{"formula": "LiZn₂ScO₄", "sg": "I4̄2m, no. 121", "xc": "rigid-ion Morse (force field)", "remark": "without LO-TO splitting", "highest Γ-point phonon frequency [cm⁻¹]": 731}
{"formula": "Cd4HgS5", "sg": "R3m", "case": "at 8 GPa", "xc": "HSE06", "remark": "without LO-TO splitting", "highest Γ-point phonon frequency [cm⁻¹]": 341}
{"formula": "VTe₂ (vanadium ditelluride)", "sg": "P3̄m1, no. 164", "xc": "r2SCAN+D3(BJ)", "remark": "doubtful: the cells may be in different spin or electronic states, so their differences needn't come from the stated change; without LO-TO splitting", "highest Γ-point phonon frequency [cm⁻¹]": 264}
{"formula": "pyrochlore scandium disilicate", "sg": "Fd3̄m, no. 227", "case": "pressurized to 4 GPa", "xc": "HSE06", "remark": "without LO-TO splitting", "highest Γ-point phonon frequency [cm⁻¹]": 905}
{"formula": "Ba₄CdTe₅", "sg": "I4/mmm, no. 139", "xc": "HSE06", "remark": "without LO-TO splitting", "highest Γ-point phonon frequency [cm⁻¹]": 159}
{"formula": "CsInSe₂", "sg": "I4̄m2, no. 119", "case": "at the lattice parameters of CsInTe₂", "xc": "r2SCAN", "remark": "without LO-TO splitting", "highest Γ-point phonon frequency [cm⁻¹]": 186}
{"formula": "Sn₅Ge₄Si₃", "sg": "Cm, no. 8", "xc": "PET-OMat-S (machine-learned potential)", "remark": "without LO-TO splitting", "highest Γ-point phonon frequency [cm⁻¹]": 368}
{"formula": "LaInCN₂O₂", "sg": "P3m1, no. 156", "case": "at the lattice parameters of LaYCN₂O₂", "xc": "PBEsol", "remark": "without LO-TO splitting", "highest Γ-point phonon frequency [cm⁻¹]": 2049}
{"formula": "Mn3FeAl4", "sg": "P4/mmm", "xc": "HSE06", "remark": "doubtful: it relaxed to a cell whose proportions differ from the given one's by over 8%; without LO-TO splitting", "highest Γ-point phonon frequency [cm⁻¹]": 324}
{"formula": "MgV₂S₆", "sg": "C2/m, no. 12", "xc": "r2SCAN", "remark": "without LO-TO splitting", "highest Γ-point phonon frequency [cm⁻¹]": 544}
{"formula": "Au₃PSe₄", "sg": "Pmn2₁, no. 31", "xc": "PET-MAD-S 1.6 (machine-learned potential)", "remark": "without LO-TO splitting", "highest Γ-point phonon frequency [cm⁻¹]": 373}
{"formula": "NbPt", "sg": "Pmma, no. 51", "case": "[001] axis strained uniaxially by +1.6%", "xc": "SG4", "remark": "without LO-TO splitting", "highest Γ-point phonon frequency [cm⁻¹]": 216}
{"formula": "Hf₂SnSSe₅", "sg": "P3m1, no. 156", "case": "+2.4% [112̄0] uniaxial strain, lateral dimensions fixed", "xc": "rVV10", "remark": "without LO-TO splitting", "highest Γ-point phonon frequency [cm⁻¹]": 273}
{"formula": "MgTe (magnesium telluride)", "sg": "P4₂/mnm, no. 136", "case": "pressurized to 1.5 GPa", "xc": "PBEsol", "remark": "without LO-TO splitting", "highest Γ-point phonon frequency [cm⁻¹]": 281}
{"formula": "Ir₂CuAgAl₄", "sg": "C222, no. 21", "xc": "r2SCAN", "remark": "without LO-TO splitting", "highest Γ-point phonon frequency [cm⁻¹]": 482}
{"formula": "LiSrZnF₆", "sg": "P312, no. 149", "case": "ε_biax = +1.5% in the (0001) plane", "xc": "PBEsol", "remark": "without LO-TO splitting", "highest Γ-point phonon frequency [cm⁻¹]": 447}